Bi2S2Se (R3m); PBEsol+D3(BJ); volume per atom 25 Å³/atom
CsKS₂ (Imm2, No. 44); SevenNet-0 (machine-learned potential); volume per atom 40 Å³/atom